DFT results

crystal & symmetry & system & theory & result \\
\hline
orthorhombic Ge$_{2}$SeS & Pmc2$_{1}$, orthorhombic & - & a calculation of effective masses (r2SCAN on HSE06's structure, without spin-orbit coupling) & energy separation between the VBM and the opposite-spin valence band edge 0.00 eV; larger of the average electron and hole effective masses in r2SCAN 1.06 m_0 \\
LiIn(CO3)2 & C2/c & - & HSE06 & calculated band gap E$_{g}$ 5.5 eV \\
LaPdSi3 & I4mm & - & r2SCAN & B$_{0}$ 112 GPa \\
rhombohedral LiNbWO$_{6}$ & R3, rhombohedral & - & r2SCAN & maximum thickness-mode coupling k_t² for longitudinal bulk acoustic waves 48.0 %; largest d$_{33}$ over all crystal orientations 99.0 pC/N; highest longitudinal piezoelectric stress constant 6.28 C/m2; largest thin-film transverse piezoelectric coefficient e31,f 7.67 C/m2; maximum piezoelectric voltage constant g$_{33}$ 94.8 mV m/N; maximum energy harvesting figure of merit e$_{31}$,f²/ε 88.1 GPa \\
Tl3CoF6 & R-3m & - & r2SCAN+U & formation energy per atom -2.1 eV/atom \\
rhombohedral NaAgTe$_{6}$ & R$\bar{3}$m, rhombohedral & - & r2SCAN+rVV10 & density 6.24 g/cm3; energy of cohesion 2.49 eV/atom; N(E$_{F}$) 0.526 per eV per atom \\
monoclinic SrSO$_{4}$ (strontium sulfate) & P2$_{1}$/c, monoclinic & - & r2SCAN+rVV10 & net spin moment 0.0 μB/atom \\
rhombohedral PbCdF$_{6}$ & R$\bar{3}$, rhombohedral & - & r2SCAN & net spin moment 0.0 μB/atom \\
tetragonal Ni$_{2}$BeZn & P4/mmm, tetragonal & - & r2SCAN & calculated band gap E$_{g}$ 0.0 eV \\
tetragonal Na$_{2}$LiBaH$_{4}$F & I4/mcm, tetragonal & - & r2SCAN+rVV10 & density 2.94 g/cm3; decomposition energy ΔE$_{d}$ (compound minus competing phases) 70 meV per atom; energy of cohesion 2.84 eV/atom \\
AlRhO3 & P63/mmc & temperature: 300, grain: 20 & r2SCAN & phonon thermal conductivity κ$_{ph}$ in the direction where it is highest, from the Boltzmann equation with r2SCAN at 300 K 102.90 W m-1 K-1; minimum over directions of the lattice thermal conductivity κ$_{l}$ at 300 K from r2SCAN Boltzmann transport 49.98 W m-1 K-1; max-to-min anisotropy ratio of the phonon thermal conductivity at 300 K from r²SCAN BTE calculations 2.06; κ$_{L}$ (avg., isotopically pure, 300 K, r2SCAN-BTE) 85.35 W m-1 K-1; mean relative spectral width of the phonon modes at 300 K from Boltzmann transport theory at the r²SCAN level 0.5 %; coherence fraction κ$_{C}$/(κ$_{P}$ + κ$_{C}$) at 300 K from r2SCAN BTE calculations 0.0 % \\
trigonal Pb$_{2}$GeTeSe$_{2}$ & P3m1, trigonal & - & r2SCAN+rVV10 & density 7.53 g/cm3; decomposition energy ΔE$_{d}$ (compound minus competing phases) 38 meV per atom; energy of cohesion 3.46 eV/atom \\